DFT results

[DFT-HSE06] Rh3CoAl4 (P4/mmm), neutral oxygen interstitial, 32-atom cell: DOS within ~0.4 eV of EF = 0.163 states/eV per atom, spin polarization near the Fermi level = 24.38 %, net spin magnetisation per cell = 2.386 μ_B, highest spin moment of any atom = 1.189 μ_B
[r2SCAN+rVV10] full-Heusler MnFe2Si, lead atom occupying a silicon lattice site, 1 in 8 (remark: doubtful: the run may have ended in a false, metastable or unconverged electronic or spin state): DOS within ~0.4 eV of EF = 0.932 states/eV per atom, spin polarization near the Fermi level = -25.84 %, net spin magnetisation per cell = 48.28 μ_B, highest spin moment of any atom = 2.666 μ_B
[DFT-r2SCAN] AuAl7 (Fm-3m), indium atom occupying an aluminum lattice site (next to 12 Al), 1 in 56 (remark: doubtful): DOS within ~0.4 eV of EF = 0.342 states/eV per atom
[DFT-HSE06] ordered IrGa0.75Al0.25 (P4/mmm), neutral iridium-on-aluminum antisite, 32-atom cell: DOS within ~0.4 eV of EF = 0.290 states/eV per atom
[WC] Y4CoNi2Ga (Pmm2): DOS within ~0.4 eV of EF = 0.869 states/eV per atom
[DFT-r2SCAN] Co2Pt3Ni (P4/mmm), Fe substituting for Co (site 1 of 3), 6.25% Fe: DOS within ~0.4 eV of EF = 0.894 states/eV per atom, spin polarization near the Fermi level = -62.53 %, net spin magnetisation per cell = 50.93 μ_B, highest spin moment of any atom = 3.379 μ_B
[r2SCAN+D3(BJ)-ATM] Sr5Ca2 (C2/m): DOS within ~0.4 eV of EF = 1.173 states/eV per atom
[DFT-PBEsol] Sc4Zn3Si (R-3m), neutral Si-on-Zn antisite (next to 8 Sc and 6 Zn), 32-atom cell: DOS within ~0.4 eV of EF = 0.636 states/eV per atom
[HISS] Ag3As2O8 (P-1), neutral O vacancy (site 4 of 4), 26-atom cell: DOS within ~0.4 eV of EF = 0.133 states/eV per atom
[DFT-r2SCAN] Ag3Zn2F8 (C2/m): DOS within ~0.4 eV of EF = 0.429 states/eV per atom
[DFT-PBEsol] Sr3Cu4As4 (P-3m1), neutral vacant arsenic site (3-fold site), 33-atom cell: DOS within ~0.4 eV of EF = 0.383 states/eV per atom
[rMS-RPBEl] PdAg15 (P-6m2), neutral vacant silver site (site 1 of 5), 32-atom cell: DOS within ~0.4 eV of EF = 0.305 states/eV per atom
[GFN1-xTB (tight binding)] W3SnS4Se4 (Pm): DOS within ~0.4 eV of EF = 0.271 states/eV per atom
[mBEEF] Y6SbP2Se3 (P-1): DOS within ~0.4 eV of EF = 0.314 states/eV per atom
[DFT-HSE06] Ca2Ni3P4 (P-4m2), platinum atom occupying a nickel lattice site (site 1 of 3), 1 in 12: DOS within ~0.4 eV of EF = 0.322 states/eV per atom
[DFT-r2SCAN] Co2PdNiGe8 (C2): DOS within ~0.4 eV of EF = 0.288 states/eV per atom, alloy formation enthalpy from the C2 parent compounds Co3NiGe8 and Pd3NiGe8 = 8.372 meV/atom
[DFT-r2SCAN] MgCu2O4 (Imma), nitrogen atom occupying an oxygen lattice site (next to 2 Cu and 2 Mg), 6.25% N (remark: doubtful): DOS within ~0.4 eV of EF = 0.504 states/eV per atom, spin polarization near the Fermi level = -42.35 %, net spin magnetisation per cell = 2.344 μ_B, highest spin moment of any atom = 0.844 μ_B
[BEEF-vdW] WAl12 (Im-3): DOS within ~0.4 eV of EF = 0.339 states/eV per atom
[DFT-PBEsol] Ti5Cu3Al2 (P3m1), neutral Cu vacancy (site 1 of 3), 40-atom cell: DOS within ~0.4 eV of EF = 0.882 states/eV per atom
[DFT-PBEsol] ordered CdS0.75Se0.25 (C2/m), bromine atom occupying a sulfur lattice site (site 2 of 2), 1 in 12: DOS within ~0.4 eV of EF = 0.071 states/eV per atom
[r2SCAN+SOC] Zr2Nb2CN (P4mm), neutral carbon-on-nitrogen antisite, 24-atom cell: DOS within ~0.4 eV of EF = 0.637 states/eV per atom
[DFT (LDA)] η-Fe5Si3, nickel atom occupying a silicon lattice site, 1 in 12: DOS within ~0.4 eV of EF = 0.911 states/eV per atom, spin polarization near the Fermi level = -44.74 %, net spin magnetisation per cell = 34.72 μ_B, highest spin moment of any atom = 2.343 μ_B
[r2SCAN+SOC] In2AlN2As (P3m1), neutral vacant indium site (4-fold site), 24-atom cell: DOS within ~0.4 eV of EF = 0.368 states/eV per atom
[DFT-HSE06] TiCu9In2 (C2/m), neutral vacant indium site, 36-atom cell: DOS within ~0.4 eV of EF = 0.379 states/eV per atom
[TASK] palladium diselenide (Pa-3), zirconium atom occupying a palladium lattice site, 1 in 8: DOS within ~0.4 eV of EF = 0.578 states/eV per atom
[HISS] LaPd7 (Fm-3m): DOS within ~0.4 eV of EF = 0.545 states/eV per atom
[DFT-PBEsol] Hf2Ru6C (Fm-3m), nitrogen atom occupying a carbon lattice site, 1 in 4: DOS within ~0.4 eV of EF = 0.981 states/eV per atom
[DFT-r2SCAN] Ca3Cu8Ga3 (P-1), Sc substituting for Ca (15-fold site), 1 in 6: DOS within ~0.4 eV of EF = 0.414 states/eV per atom
[BEEF-vdW] VFeRh14 (P4/mmm): DOS within ~0.4 eV of EF = 1.209 states/eV per atom, spin polarization near the Fermi level = 3.46 %, highest spin moment of any atom = 2.888 μ_B
[MS-B86bl] TaNbMoAl9 (Cm), neutral Al vacancy (next to 8 Al, 2 Nb and 2 Ta), 36-atom cell: DOS within ~0.4 eV of EF = 0.243 states/eV per atom, net spin magnetisation per cell = 0.002 μ_B, highest spin moment of any atom = 0.000 μ_B
[DFT-PBEsol] La2Pt3Sn (P63/mmc): DOS within ~0.4 eV of EF = 0.712 states/eV per atom
[DFT-PBEsol] TaW2SnS8, chlorine atom occupying a sulfur lattice site (next to 3 W) in a sheet, 1 in 32: DOS within ~0.4 eV of EF = 0.287 states/eV per atom